First-principles data

Ra4Mg4SbP3H4 (space group P3m1)
functional: r2SCAN+rVV10
remark: doubtful: it includes the strain energy of another functional's geometry
ΔE_mix vs. P3m1 RaMgPH and P3m1 RaMgSbH: 7.995 meV per atom